Simulation summary

Within TASK, interstitial H near the interface of amorphous SiO2 on amorphous InGaZnO4 (model 2) (1.5 Å into the amorphous SiO2 from interface 1, bonded to 1 O at charge +1, bonded to 1 O at charge -1) (remark: one site in one model; one charge is only metastable; includes a wider rearrangement of the stack; the H stays a proton, with its electrons on the stack's own atoms; its depth differs with its charge; the same calculation in HSE06 missed its lab check) is found to have a thermodynamic charge-state transition energy (+1/-1) measured from the valence band top of amorphous InGaZnO4 of 2.58 eV.
a Ga vacancy near the interface of amorphous Al2O3 on amorphous InGaZnO4 (0.4 Å into the amorphous InGaZnO4 from interface 1) was studied in r²SCAN (remark: one site in one model; a metastable level in HSE06; the glass itself may hold the carrier; includes a wider rearrangement of the stack; the same calculation in HSE06 missed its lab check), where its thermodynamic charge-state transition energy (+1/0) measured from the valence band top of amorphous InGaZnO4 equals 1.47 eV and its thermodynamic charge-state transition energy (0/-1) measured from the valence band top of amorphous InGaZnO4 equals 0.71 eV.